First-principles data

individual Os atom on the (0001) surface of Ti by DFT (PBEsol) (remark: the program warned about an electronic state) => distance to the nearest Ti atom (at its lowest site) 2.31 Å, height above the clean surface's outermost atom (at its lowest site) 1.55 Å, magnitude of its Hirshfeld spin moment (at its lowest site) 0.00 μB